We ran PBE+D3(BJ) on a sheet of BiSbTe3 (two layers, turned 180°, Te over a deeper Te) (remark: doubtful) and found that its electron affinity is 4.26 eV.
When a 2D sheet of molybdenum sulfide (MoS₂) (180°-twisted bilayer, S-on-S stacking) is calculated with LDA, the calculated band gap is 1.54 eV.